DFT results

c-boron arsenide, phosphorus in an interstitial position, defect charge of +1
functional: r2SCAN
P–As distance (3rd nearest As atom): 2.72 Å
P–As stretching force constant for the 3rd nearest As atom: 4.1 eV/Å²